First-principles data

Compound & Space group & System & Functional & Remark & E_vac − EF [eV] & experimental value \\
\hline
Mo (molybdenum) & - & (001) film, about 8 Å thick, with silver in place of the outermost molybdenum & PBE & - & 4.39 & - \\
Ge2 S5 Sb1 Sc1 & P3m1 & sheet, thickness of 2 layers & r²SCAN & doubtful & 6.52 & - \\
C1 N2 Ti2 V1 & P3m1 & (11-20)-oriented surface, 7.4 Å thick film & LDA & - & 3.84 & - \\
ordered Zr0.5Ti0.5Si2 & F222 & (1 1 0)-oriented surface, 4.3 Å thick film & PBE & - & 3.56 & - \\
rock-salt GeC & Fm-3m & (001) surface, 10.8 Å film & r²SCAN & - & 4.57 & - \\
B2 iron monoaluminide & - & (1 1 0)-oriented surface, 4.1 Å thick film & PBE & - & 4.38 & - \\
C54-titanium disilicide & - & (0 1 0)-oriented surface, 10.2 Å thick film & PBE & - & 4.59 & TiSi2 (Fddd): work function = 3.95 eV \\
corundum-type dititanium trioxide & R-3c & (0001)-oriented surface, 9.3 Å thick film & r²SCAN & - & 3.40 & Ti2O3 (R-3c): work function = 3.9 eV (single crystal, (10-12) face, UHV cleaved) \\